Calculated properties

wurtzite GaN with 12.5% Sr and 12.5% Zr on the cation sublattice, zero external stress, random alloy modelled by one Ga36Sr6Zr6N48 SQS, no domain walls
functional: r2SCAN+rVV10
remark: not checked against measurements
piezoelectric constant e33: 0.97 C/m²
piezoelectric constant e31: -0.47 C/m²
piezoelectric constant e15: -0.31 C/m²
piezoelectric constant e31,f of a clamped film: -0.88 C/m²

polar o-Hf0.5Zr0.5O2 with 6.25% of the cations replaced by Si, one Hf15Zr15Si2O64 quasi-random supercell as a single-domain (001) film, equibiaxial strain of -3%, Voigt axes set with 1 on the long axis and 3 on the polarization vector counted from the fluorite structure
functional: r2SCAN+rVV10
remark: not checked against measurements; functionals disagree widely
piezoelectric constant e33: -0.09 C/m²

polar o-Hf0.5Zr0.5O2 with 18.8% of the cations replaced by Ce, zero stress, single Hf13Zr13Ce6O64 SQS, single domain, axis 1 ∥ long axis, axis 3 ∥ P (fluorite reference)
functional: HSE06
remark: not checked against measurements
piezoelectric constant e33: -1.23 C/m²
piezoelectric constant e31: -1.55 C/m²
piezoelectric constant e32: -1.46 C/m²
piezoelectric constant e15: -0.22 C/m²
piezoelectric constant e24: 0.61 C/m²

polar orthorhombic (Pca21) HfO2 with Pr on 12.5% of the cation sites and compensating vacancies on 3.12% of the O sites, zero stress, single Hf28Pr4O62 SQS, single domain, axis 1 ∥ long axis, axis 3 ∥ P (fluorite reference)
functional: HSE06
remark: not checked against measurements; the polar phase is strongly distorted
piezoelectric constant e33: -0.56 C/m²
piezoelectric constant e31: -0.71 C/m²
piezoelectric constant e32: -0.70 C/m²
piezoelectric constant e15: 0.07 C/m²
piezoelectric constant e24: 0.58 C/m²

polar orthorhombic (Pca21) HfO2 with Co on 9.38% of the cation sites and compensating vacancies on 4.69% of the O sites, stress-free, one quasi-random Hf29Co3O61 cell, single domain, axis 1 the long one and 3 along the polarization as counted from fluorite
functional: r2SCAN
remark: not checked against measurements
piezoelectric constant e33: -0.88 C/m²
piezoelectric constant e31: -0.60 C/m²
piezoelectric constant e32: -0.98 C/m²
piezoelectric constant e15: 0.09 C/m²
piezoelectric constant e24: 0.77 C/m²

wurtzite GaN with 8.33% Mg and 8.33% Hf on the cation sublattice, film orientation (0001), -2% biaxial strain, single quasi-random Ga40Mg4Hf4N48 supercell, mono-domain
functional: r2SCAN
remark: not checked against measurements
piezoelectric constant e33: 0.81 C/m²
piezoelectric constant e31: -0.62 C/m²
piezoelectric constant e15: -0.39 C/m²
piezoelectric constant e31,f of a clamped film: -0.88 C/m²

polar orthorhombic (Pca21) HfO2 with Gd on 12.5% of the cation sites and compensating vacancies on 3.12% of the O sites, one Hf28Gd4O62 quasi-random supercell as a single-domain (001) film, equibiaxial strain of 0%, Voigt axes set with 1 on the long axis and 3 on the polarization vector counted from the fluorite structure
functional: r2SCAN+rVV10
remark: not checked against measurements
piezoelectric constant e33: -0.87 C/m²
piezoelectric constant e31: -0.34 C/m²
piezoelectric constant e32: -1.09 C/m²
piezoelectric constant e15: 0.18 C/m²
piezoelectric constant e24: 0.63 C/m²

polar orthorhombic (Pca21) ZrO2 with Mg on 3.12% of the cation sites and compensating vacancies on 1.56% of the O sites, one Zr31MgO63 quasi-random supercell as a single-domain (111) film, equibiaxial strain of -1%, Voigt axes set with 1 on the long axis and 3 on the polarization vector counted from the fluorite structure
functional: LDA
remark: not checked against measurements
piezoelectric constant e33: -1.90 C/m²
piezoelectric constant e31: -0.89 C/m²
piezoelectric constant e32: -1.73 C/m²
piezoelectric constant e15: -0.14 C/m²
piezoelectric constant e24: 0.77 C/m²

wurtzite GaN doped with 4.17% Gd on the cation sites, zero external stress, random alloy modelled by one Ga46Gd2N48 SQS, no domain walls
functional: PBEsol
remark: not checked against measurements
piezoelectric constant e33: 0.84 C/m²
piezoelectric constant e31: -0.44 C/m²
piezoelectric constant e15: -0.31 C/m²
piezoelectric constant e31,f of a clamped film: -0.68 C/m²

polar orthorhombic HfO2 (space group Pca2_1) with 3.12% of the cations replaced by Al and 3.12% by Nb, zero stress, single Hf30AlNbO64 SQS, single domain, axis 1 ∥ long axis, axis 3 ∥ P (fluorite reference)
functional: r2SCAN+rVV10
remark: not checked against measurements
piezoelectric constant e33: -1.49 C/m²
piezoelectric constant e31: -2.01 C/m²
piezoelectric constant e32: -1.61 C/m²
piezoelectric constant e15: -0.33 C/m²
piezoelectric constant e24: 0.65 C/m²

polar orthorhombic (Pca21) HfO2 with Ta on 6.25% of the cation sites and N on 3.12% of the anion sites, stress-free, one quasi-random Hf30Ta2O62N2 cell, single domain, axis 1 the long one and 3 along the polarization as counted from fluorite
functional: PBEsol
remark: not checked against measurements
piezoelectric constant e33: -1.28 C/m²
piezoelectric constant e31: -1.75 C/m²
piezoelectric constant e32: -1.50 C/m²
piezoelectric constant e15: -0.30 C/m²
piezoelectric constant e24: 0.73 C/m²

polar orthorhombic (Pca21) ZrO2 with Ca on 3.12% of the cation sites and compensating vacancies on 1.56% of the O sites, (111) film at -3% biaxial strain, one quasi-random Zr31CaO63 cell, single domain, axis 1 the long one and 3 along the polarization as counted from fluorite
functional: LDA
remark: not checked against measurements
piezoelectric constant e33: -3.49 C/m²
piezoelectric constant e31: -0.23 C/m²
piezoelectric constant e32: -2.62 C/m²
piezoelectric constant e15: 0.05 C/m²
piezoelectric constant e24: 0.86 C/m²

polar orthorhombic (Pca21) ZrO2 with Gd on 12.5% of the cation sites and Ta on 12.5% of the cation sites, stress-free, one quasi-random Zr24Gd4Ta4O64 cell, single domain, axis 1 the long one and 3 along the polarization as counted from fluorite
functional: PBEsol
remark: not checked against measurements
piezoelectric constant e33: -1.88 C/m²
piezoelectric constant e31: -1.93 C/m²
piezoelectric constant e32: -1.84 C/m²
piezoelectric constant e15: -0.29 C/m²
piezoelectric constant e24: 0.83 C/m²

wurtzite Al0.67Sc0.33N with Mg on 8.33% of the cation sites and Si on 8.33% of the cation sites, stress-free, one quasi-random Al24Sc16Si4Mg4N48 cell, single domain
functional: LDA
remark: not checked against measurements
piezoelectric constant e33: 3.10 C/m²
piezoelectric constant e31: -0.80 C/m²
piezoelectric constant e15: -0.27 C/m²
piezoelectric constant e31,f of a clamped film: -3.45 C/m²

HfO2 in space group Pca2₁ (No. 29), (101) layer strained biaxially by -3%, no domain walls, long axis as 1 and polarization direction as 3, fluorite taken as the nonpolar reference
functional: r2SCAN+rVV10
remark: not checked against measurements
piezoelectric constant e33: -1.86 C/m²
piezoelectric constant e31: -1.46 C/m²
piezoelectric constant e32: -2.00 C/m²
piezoelectric constant e15: -0.24 C/m²
piezoelectric constant e24: 0.64 C/m²

polar orthorhombic (Pca21) HfO2 with Dy on 18.8% of the cation sites and compensating vacancies on 4.69% of the O sites, zero stress, single Hf26Dy6O61 SQS, single domain, axis 1 ∥ long axis, axis 3 ∥ P (fluorite reference)
functional: PBEsol
remark: not checked against measurements; the polar phase is strongly distorted
piezoelectric constant e33: -0.10 C/m²
piezoelectric constant e31: 0.79 C/m²
piezoelectric constant e32: 0.11 C/m²
piezoelectric constant e15: 0.29 C/m²
piezoelectric constant e24: 0.69 C/m²